Within HSE, the (11-20) surface of MgLuAlO4 (R3m) (5.0 Å film) is found to have a mean distance to the closest neighbouring atom of 1.897 angstrom, a slab thickness between the outermost nuclei of 3.537 angstrom and a min. internuclear distance of 1.762 angstrom.
A neutral Li interstitial in ZrPt3S2Se6 (P3m1) (36-atom cell) was studied in r2SCAN+D3(BJ), where its largest displacement magnitude among host-lattice atoms equals 0.158 angstrom.
Within r²SCAN, CsMnBr3 (P63/mmc) (remark: not the ground state) is found to have a K_0 of 15 GPa.
Within r²SCAN, Rh substituting for Ru in RuO2 (Pa-3) (1 in 8) is found to have a substitution energy E_sub of 0.39 eV.
Within PBEsol+SOC, the (110) surface of HfNbMnCo (F-43m) (4.3 Å film) is found to have a magnetic moment of 0.49 μ_B/atom.
Within r²SCAN, neutral Ge on the Ta site (Ge_Ta) in monoclinic Ta4VGe3 (C2/c, No. 15) (32 atoms per supercell) is found to have a mean radial shift ⟨Δr⟩ of the defect's first neighbours (negative if inward) of 0.018 angstrom and a largest displacement magnitude among host-lattice atoms of 0.153 angstrom.
In the lab, Bi2TeSe2 (R-3m) shows a formation enthalpy of -128 kJ/mol. monoclinic Bi2TeSe2 (Cm, No. 8) was studied in SevenNet-0+D3(BJ) (machine-learned potential), where its ΔE_f equals -0.37 eV per atom.
Pb substituting for Nb (site 2 of 2) in monoclinic Nb6C5 (C2/m) (1 in 18) was studied in r²SCAN, where its a-axis length equals 5.543 angstrom, its lattice parameter b equals 9.558 angstrom, its c-axis length equals 5.522 angstrom, its average distance from the dopant site to its 5 nearest neighbors equals 2.511 angstrom and its relative change in mean atomic volume equals 2.213 %.
The (10-10) surface of hexagonal YCuIn (P-62m, No. 189) (6.4 Å thick) was studied in SG4, where its electronic DOS in a window of about ±0.2 eV centered on the Fermi energy equals 1.058 states/eV per atom.
Within GGA-PBEsol, As at the Si position (AsSi) (next to 6 Pd and 3 Sc) in orthorhombic ScHfPd4Si2 (Amm2, No. 38) (1 in every 8 substituted) is found to have an electronic DOS in a window of about ±0.4 eV centered on the Fermi energy of 0.472 states/eV per atom.
Within r2SCAN+SOC, a neutral interstitial N atom (N_i) in tetragonal titanium monotelluride (I41md, No. 109) (Ti-rich limit, 36-atom supercell) is found to have a formation energy of -0.34 eV.
Ta at the Sc position (TaSc) (site 2 of 2) in rhombohedral Y3ScO6 (R-3, No. 148) (1 in every 4 substituted) was studied in r²SCAN, where its cell spin magnetic moment equals 2 μB and its largest local magnetic moment (spin contribution) equals 1.228 μB.